DFT results

[WO₂F₂(OH)₂]²⁻, H⁺/[WOF₂(OH)₃]²⁻ couple in aqueous solution
functional: PBE0-D3(BJ)/SMD//B3LYP-D4 with no outer waters
remark: the same calculation in ωB97M-V/SMD missed its lab check; the method's mean absolute error on like measurements is 0.38 V
E°_red (vs. SHE): -0.61 V